amorphous In-Zn oxide (In:Zn = 2:1), O atom (bonded to 4 In; 2.73 Å from the defect) at an O vacancy holding one H (charge -1; as H on metal; the missing O was bonded to 3 In and 1 Zn; nearest metals In at 1.8 Å, In at 2.3 Å, Zn at 2.7 Å, In at 3.7 Å and In at 3.8 Å)
functional: HSE06 on r2SCAN geometries
remark: such values missed their lab check; a learned potential made the glass; it may ionize in a larger cell; metals trap two of the electrons, and in HSE06 such forms are almost never as stable as charge +1
quadrupole coupling C_Q of ¹⁷O: 2.41 MHz

a 3-atom Fe cluster on Rh(111), lowest form found, unreacted with the surface
functional: PBEsol
remark: the same calculation in r2SCAN+rVV10 missed its lab check
binding energy per atom against isolated adatoms (positive if bound): 0.21 eV
energy to detach one atom as an isolated adatom: 0.50 eV
energy per atom relative to the bulk metal: 0.75 eV
binding energy per atom against free atoms (positive if bound): 4.90 eV

Nb2N (space group #162), added Sn atom, on a N site, having kicked out the N atom
functional: r2SCAN
Bader charge of Sn: -0.91 e
magnetic moment of Sn: 0 μB
relaxation volume: 28.7 Å³
shortest Sn-Nb distance: 2.52 Å
shortest Sn-N distance: 3.04 Å

β-Ga2O3 (space group #12), Cl(O)–C(O) pair, charge 0, spin 1/2, on the O site with 3 Ga at a mean 1.91 Å and the O site with 4 Ga at a mean 2.01 Å, about Cs symmetry, nucleus: O with 3 Ga at 1.83 to 1.96 Å, 2.85 Å from the atom with the most spin, mean of 2 alike
functional: HSE06
remark: this charge is never the stable one
principal ¹⁷O hyperfine value (smallest in size): -14.5 MHz
principal ¹⁷O hyperfine value (middle in size): -14.5 MHz
principal ¹⁷O hyperfine value (largest in size): -27.3 MHz
core-polarization part of the isotropic ¹⁷O hyperfine coupling: 3.06 MHz

vacuum-separated Hf0.5Zr0.5O2 (112) slab containing 7 cation planes and constructed from the tetragonal structure (space group P42/nmc), indices defined for lattice constants 3.6, 3.6, 5.2 Å, hafnium and zirconium occupying alternate planes, nothing adsorbed
functional: r2SCAN+rVV10
remark: not checked against measurements; it may have no barrier to the lower form; only metastable
surface stress along the cell's 5.06 Å edge (positive if tensile): -3.37 N/m
surface stress perpendicular to the cell's 5.06 Å edge (positive if tensile): 3.68 N/m
magnitude of the shear surface stress along the cell's 5.06 Å edge: 0.01 N/m

[Ge(C7H5O3)(OH)3(H2O)] in aqueous solution, trigonal bipyramidal, singlet, ligand bound by 1 carboxyl O, protonated at phenolic O; ligand, in any protonation state: salicylate
functional: ωB97M-V/SMD//B3LYP-D4 with no outer waters
Wiberg bond order from Ge to the ligand's carboxyl O: 0.52
lowest Wiberg bond order from Ge to hydroxide: 0.77
highest Wiberg bond order from Ge to hydroxide: 0.78
Wiberg bond order from Ge to water: 0.29

reaction Ru(CH3C(CH2)CHC(CH2)CH2)(dmpd)* → Ru(dmpd)* + CH3C(CH2)CHC(CH2)CH2* on Ru(10-15), dmpd: 2,4-dimethylpentadienyl
functional: rev-vdW-DF2
remark: this method missed its lab check; only an estimate, as no saddle converged
activation barrier from the adsorbed reactant: 0.68 eV

a-Zr2Al2O7, reaction Al-O + HCl → Al-Cl + H-O of one molecule with one Al-O bond, at one 1.74 Å bond of the attacked AlO4 unit, selected for low transition-state energy, the leaving O bound to 2 Al and 1 Zr at 115° and 129° from the bond
functional: rev-vdW-DF2 on r2SCAN+rVV10 geometries
remark: the same calculation in r2SCAN+rVV10 missed its lab check on reaction energies; a learned potential made the glass; other bonds change too; the search is unsure in glasses with a metal; the molecule splits at another bond first; the attacked bond doesn't fully break
reaction energy (from the free gas and the empty glass, negative if favourable): 0.18 eV

zinc-blende InP (space group F-43m), Fe on In's site, charge -1, spin 2, about D2d symmetry, nucleus: In with 4 P at 2.56 Å, 8.34 Å from the atom with the most spin, mean of 4 alike
functional: r2SCAN on HSE06 geometries
remark: the isotropic part lacks core polarization; in a test radical the isotropic part was over 25% off the all-electron value
isotropic ¹¹⁵In hyperfine coupling a: 3.18 MHz
axial ¹¹⁵In hyperfine coupling b (A∥ = a + 2b): 0.20 MHz

dissociation of adsorbed Mo((CH3)3CN)2Cl2 into Mo((CH3)3CN)2Cl* plus Cl* on molybdenum ((110) facet) preloaded with 11.4 H per square nanometre, simulation cell of 1.75 nm² in the surface plane
functional: rev-vdW-DF2
remark: this method missed its lab check on clean surfaces' barriers; the barrier may be too high, as the path starts above the reactants' lowest state; the clean surface's value is doubtful
energy of the transition state less that on the clean surface, both relative to the gas: 1.75 eV

the reaction cyclo[CH2CH2CH2CH2CH]* → cyclo[CH2CH2CH2CHCH]* + H* on Al/Ru-terminated RuAl(110)
functional: rev-vdW-DF2
remark: this method missed its lab check
activation barrier from the adsorbed reactant: 0.07 eV

β polymorph of Ga2O3 (C2/m) with 9.5×10²⁰ tantalum atoms per cm³ in place of 2.5% of its gallium atoms, periodic neutral impurity centers of C1h symmetry, 6 O in the first coordination shell, pristine r2SCAN lattice vectors, non-SOC calculation
functional: LAK on r2SCAN geometries
remark: not checked against measurements
shift of the valence band edge on doping (aligned at the host's cores): -0.045 eV
spectral weight kept by the valence band edge: 96 %
share of the valence band edge on Ta: 0.0 %
spin splitting of the valence band edge (minority minus majority): 0.001 eV
shift of the conduction band edge on doping (aligned at the host's cores): -0.025 eV
spectral weight kept by the conduction band edge: 59 %